According to r2SCAN+rVV10, an O atom (in C2H3O2; bonded to C; accepting 2 H bonds from O) of the adsorbed product of the step OH* + AcOH → OAc* + H2O on OH-terminated anatase TiO<sub>2</sub>(001) (4.7 terminal OH nm⁻²) (θ = 0.78 nm⁻²) (remark: the real surface's full reconstruction is left out; the product may have lower forms) has a length of the O–C bond of 1.23 angstrom, a closest H···acceptor contact distance in hydrogen bonds received from O–H groups of 1.58 angstrom and a z − z(top heavy atom of the adsorbate-free surface) of 1.3 angstrom.